DFT results

The band of the O-H stretch of OH bonded to In (one mode per cell) at the reacting site after the step In-O-H* + HfCl4 → In-O-HfCl3* + HCl (earlier: InMe3 binds at O-H and loses Me as CH4, then H2O replaces the grafted group's Me with OH, releasing CH4 (twice)) on α-cristobalite SiO2(101) surface with 4.9 single silanol groups per nm² (1.6 nm² cell) was studied in r2SCAN+rVV10 (remark: not checked against measurements; the product may have lower forms), where its IR intensity per cell from the dynamic dipole normal to the surface equals 15 km/mol.